First-principles data

* Pb2GeSn in P3m1: PBEsol density 7.736 g/cm³, mean nearest-neighbor separation 2.761 Å, cell parameter a 3.997 Å, unit cell dimension c 9.399 Å, mean bond length between the Pb site and its 4 nearest neighbours 3.207 Å